Computed values

hybrid DFT (HSE06) gives PuOBr2 (Immm) a calculated band gap of 2.15 eV.
hybrid DFT (HSE06) predicts that Cs2LuScS4 (P-3m1) has a calculated band gap of 2.80 eV.